Calculated properties

We ran CHGNet 0.3.0 (machine-learned potential) on L21 Co$_{2}$MnSb and found that its lowest optical phonon at the zone centre (negative if imaginary) is 75.78 cm⁻¹.

When Ba$_{2}$CoGa in #160 is calculated with PBEsol+SOC, the calculated band gap is 0.00 eV.

We ran r2SCAN meta-GGA on Cl$_{6}$Na$_{2}$PbSn in #146 (-3% [0001] uniaxial strain, lateral dimensions fixed) (remark: without LO-TO splitting) and found that its highest zone-center phonon is 231 cm-1.

When Sr2AuBi in Fm-3m is calculated with r2SCAN meta-GGA, the Poisson's ratio (Hill average) is 0.261, the longitudinal speed of sound in a polycrystal is 2.988 km/s, the transverse speed of sound in a polycrystal is 1.700 km/s and the elastic Debye temperature is 177.8 K.

We ran MACE-MPA-0 (machine-learned potential) on Hg4SSe3 in Cm and found that its shear modulus (Hill average) is 13.02 GPa, its Young's modulus (Hill average) is 35.34 GPa, its Poisson's ratio (Hill average) is 0.357, its longitudinal speed of sound in a polycrystal is 2.814 km/s, its transverse speed of sound in a polycrystal is 1.327 km/s and its elastic Debye temperature is 143.0 K.

We ran r2SCAN meta-GGA on CdGeIn$_{2}$Sr in #107 and found that its formation energy is -0.35 eV/atom.

We ran r2SCAN meta-GGA on Cu$_{2}$Si$_{2}$Sr in #139 and found that its resistivity times mean free path, ρλ (along c) is 10.28 10⁻¹⁶ Ω m².

We ran rSCAN on IrLaSc in #129 and found that its volume is 23.9 Å³/atom.

When CaIn$_{5}$Li in #123 is calculated with AM05, the density of states within about 0.2 eV of the Fermi level is 0.475 states/eV per atom.

When CaPtSrZn in #216 is calculated with r2SCAN meta-GGA, the volume is 24.2 Å³/atom.

We ran DFT-LDA on Al$_{2}$InSb$_{3}$ in #119 and found that its calculated band gap is 0.83 eV.

We ran r2SCAN meta-GGA on Ru$_{7}$Ti in #225 (remark: doubtful) and found that its density of states within about 0.2 eV of the Fermi level is 1.053 states/eV per atom.